Simulation summary

formula  system  theory  lowest Ti–O(carboxyl) Wiberg bond index  greatest Wiberg BO of any Ti–O(carboxy) bond  WBI for the terminal Ti–oxo bond  smallest Ti–O(hydroxide) Wiberg bond index (WBI)  maximum Ti–OH Wiberg bond index
aqueous [TiO(C2O4)(OH)2]²⁻  distorted square pyramidal, singlet, ligand bound by 2 carboxyl O; ligand, in any protonation state: oxalate  ωB97M-V/SMD//B3LYP-D4 with no outer waters  0.36  0.37  1.77  0.71  0.77